First-principles data

| compound | space group | system | theory | remark | result |
|---|---|---|---|---|---|
| simulation model 2 of a non-crystalline SiO₂ layer over non-crystalline InGaZnO₄ | - | O atom (bonded to 1 H at 0.97 Å, 1 Ga at 1.83 Å and 1 In at 2.23 Å; bonded to the added H; 2.0 Å into the amorphous InGaZnO4 from the interface) at an O vacancy with added H (charge +3; 2.4 Å into the amorphous InGaZnO4 from the interface) in a stack | HSE06 ΔSCF | atoms' shifts narrowly missed their lab check; one small model of the interface; includes a wider rearrangement of the stack; an unsure alignment; atoms move off their sites; the passivant doesn't stay bonded at the defect | O 1s CLS vs. the same atom with the defect absent 1.97 eV |
| orthorhombic titanium disilicide | Fddd, orthorhombic | Sc in solid solution, rich limits set by the pure elements or spontaneous vacancies, ignoring other compounds | RPBE on r2SCAN geometries | the same calculation in r2SCAN missed its lab check; this route is in doubt | Ti-rich equilibrium activation enthalpy of diffusion via V_Ti, with its most stable site as the zero of energy 7.81 eV; equilibrium Ea for Ti-vacancy-assisted diffusion from the ground-state site, Si-rich 5.83 eV |
| C-substituted O site in an a-ZrO₂ stack with TiN(001) electrodes on both sides and 5.2 more O per square nanometre | - | 1.0 Å from the electrode's outer plane at interface 1, at a site bonded to 1 Ti + 2 Zr, 8.6×10¹³ per cm² | HSE06 | one site in one model; the defect moves or rebonds away from this site; includes another atom's leaving its site; includes a wider rearrangement of the stack; not checked against measurements | E^f(EF = EF,electrode) with atomic chemical potentials μ from graphite and molecular O₂ 6.12 eV |
| a-Si₂N₂O (1.7 NH₂ nm⁻², 3.4 OH nm⁻², 3.4 NH nm⁻²) | - | etch step (*N)(*O)2Si(NH2) + HF(g) + NH3(g) → (*N)(*O)SiF(NH2) + *OH + NH3(g) (HF breaking the Si-O back bond, with NH3 as the proton's relay), at the Si that starts bonded to O at 1.63, O at 1.64, N at 1.71 and N at 1.72 Å, whose 1.63 Å bond breaks, 1.18 nm² cell | RPBE//r2SCAN+rVV10 | r2SCAN+rVV10 missed its lab check on barriers; a higher saddle may lie on the way; a proton is already shared or passed in the adsorbed state; its edge-sharing tetrahedra may be unusually reactive; one patch of a glass that a learned potential made; one site of one small amorphous model; other bonds change too; the saddle covers only a later part of the step; the surface is metastable, as it has a lower form | E(TS) − E(adsorbed reactants) 1.29 eV |
| Sc(Me-amd)Cp2 adsorbed on Al/Sc-terminated Al3Sc(111) precovered with 15.3 Al per nm² | - | 2.03 nm² cell, Me-amd: N,N'-dimethylacetamidinate | optB88-vdW//rev-vdW-DF2 | the same calculation in rev-vdW-DF2 missed its lab check on clean surfaces; the surface itself rearranges; the layer rearranges into a higher form than its reference, and a lower one may exist | binding energy to the surface (negative if bound) -1.21 eV |
| an extra Ni atom in amorphous La2Si2O7 | - | charge +1, mean over cells | DD-PBE0 on r2SCAN geometries | not checked against measurements; a learned potential made the glass; may be too low, as a lower state was found; a lower path may be missing | migration barrier over 10 Å from the lowest-energy site 1.81 eV |
| amorphous InGaZnO_x (In/Ga/Zn molar ratio 3/2/1) | - | O atom (bonded to 1 In and 2 Ga; 2.78 Å from the defect) at interstitial H (charge -1; as H on metal; nearest metals Ga at 1.5 Å, In at 2.3 Å, Ga at 3.4 Å, Ga at 3.7 Å and Zn at 3.8 Å) | LAK on r2SCAN geometries | such values missed their lab check; a learned potential made the glass; usually not the lowest form at this charge; includes a lasting rearrangement of the glass | ¹⁷O quadrupole coupling constant (C_Q) 3.91 MHz |
| wurtzite GaN | P63mc | Al on Ga's site next to Mn on Ga's site, charge +1, spin 3/2, about C1 symmetry, nucleus: Mn with 4 N at 1.87 to 1.93 Å, part of the defect and with the most spin | DD-PBE0 on HSE06 geometries | not checked against measurements; the sign means little, as η is near 1 | ⁵⁵Mn quadrupole coupling constant CQ 70.6 MHz |